Calculated properties

1. amorphous InGaZnO$_4$ quenched at 3 K/ps, O atom (bonded to 1 In, 2 Ga and 1 Zn; 2.87 Å from the defect) at an O vacancy holding one H (charge +1; as H on metal; the missing O was bonded to 2 In, 1 Ga and 1 Zn; nearest metals Ga at 1.6 Å, Zn at 2.0 Å, In at 2.2 Å, In at 2.6 Å and Zn at 3.3 Å): HSE06 on r2SCAN geometries (remark: such values missed their lab check; a learned potential made the glass) electric quadrupole coupling constant C_Q of the O-17 nucleus 2.08 MHz